DFT results

At the r²SCAN level, Al2CoHo in Cmcm, No. 63 shows a shear modulus of 51 GPa and a Young's modulus of 129 GPa.
At the r²SCAN level, Al2K2O7Sb2 in P-3m1, No. 164 shows a shear modulus of 27 GPa and a Young's modulus of 69 GPa.